Calculated properties

- WMn2Pt [P4/mmm], +1.6% uniaxial strain along [110]: DFT-PBEsol mean ε_trans -0.425 %
- 1T-hafnium diselenide, -1.6% uniaxial strain along [1-100]: HSE06+D3 mean ε_trans 0.269 %
- 1T-SnSe2 [P-3m1], +3% uniaxial strain along [11-20]: r2SCAN+D3(BJ) mean ε_trans -0.910 %
- 4H-silicon carbide, +2.4% uniaxial strain along [11-20]: DFT (r2SCAN) mean ε_trans -0.327 %
- Sn2Ge3SiN8 [R3m], -0.75% uniaxial strain along [0001]: DFT (r2SCAN) mean ε_trans 0.138 %
- SnSi3 [P-3m1], +3% uniaxial strain along [0001]: DFT (r2SCAN) mean ε_trans -0.402 %
- Ag2CuSiTe4 [I-42m], +1% uniaxial strain along [001]: DFT (r2SCAN) mean ε_trans -0.436 %
- SrMgAgSn2 [I-4m2], -1.5% uniaxial strain along [001]: DFT (r2SCAN) mean ε_trans 0.441 %